Computed values

Compound, Space group, Method, Total magnetic moment per atom [μB/atom]
Mg5VCl12, C2/m, r²SCAN+U+rVV10, 0.0
CsKRhCl6, P312, r²SCAN+rVV10, 0.0
Rb3Cr2PuSe6, C2/m, r²SCAN+rVV10, 0.9
CoPd2Se2, Ibam, r2SCAN, 0.0
BiPdCl6, C2/m, r²SCAN+rVV10, 0.0
ScTi4Zn5, P4/mmm, r2SCAN, 0.0
Zr2Ti2Co, C2/m, r2SCAN, 0.0
Y2MnPt3Al4, P-4m2, r2SCAN, 0.0
Pb2Cu3O2(NO3)2(SeO3)2, Cmc2_1, r²SCAN+U+rVV10, 0.1
Tl2Cu3(SeO3)4, P-1, r²SCAN+U, 0.0
Ni4Rh, I4/m, r2SCAN, 0.8
Y5FeAg2, Pbam, r2SCAN, 0.0
RhPd8Au2, C2/m, r2SCAN, 0.4
Mn3Co4Ge, I4/mmm, r2SCAN, 1.6
Ba6Rh2Ag, P-31m, r2SCAN, 0.0
dhcp palladium, P6_3/mmc, r2SCAN, 0.4